Formula & Symmetry & Functional & Remark & Formation energy [eV/atom] \\
\hline
Sn$_5$C$_3$ & R3m & rev-vdW-DF2 & doubtful: it includes the strain energy of another functional's geometry & 0.60 \\
BaMgAs2 & P-6m2 & MS2 & doubtful: it includes the strain energy of another functional's geometry & -0.77 \\
Ga$_2$Al$_2$PBi$_3$ & Amm2 & HSE06 & doubtful: it includes the strain energy of another functional's geometry & -0.09 \\
Fe$_3$MoAl$_2$ & P3m1 & RPA@PBEsol & doubtful: it includes the strain energy of another functional's geometry & -0.10 \\
Pt5GaP & P4/mmm & WC & doubtful: it includes the strain energy of another functional's geometry & -0.48 \\
MgZn3Te2SSe & Amm2 & r2SCAN+rVV10 & - & -0.83 \\
MgRh$_5$ & R32 & PBEsol & - & -0.10 \\
In$_7$PAs$_6$ & R3m & r2SCAN & - & -0.38 \\
Zn$_3$CdSb$_8$ & P1 & r2SCAN & - & -0.07 \\
Ge4S5Te3 & P3m1 & LDA & - & -0.17 \\
Ag$_5$H$_4$F & R$\bar{3}$m & SevenNet-l3i5 (machine-learned potential) & - & 0.04 \\
BaSrTiNbO$_6$ & F$\bar{4}$3m & r2SCAN & - & -3.29 \\